HSE run on near-interface Si dangling bond (two C and one O back-bonds) at SiO₂/3C-SiC(001), 0.8 Å into the 3C-SiC from interface 1 (remark: one site in one model; one charge is only metastable; this method failed its lab check) finished: transition level above valence band of 3C-SiC (0/-1) = 2.67 eV, transition level below conduction band of 3C-SiC (0/-1) = -0.45 eV, transition level above valence band of amorphous SiO2 (0/-1) = 4.81 eV, transition level below conduction band of amorphous SiO2 (0/-1) = 2.66 eV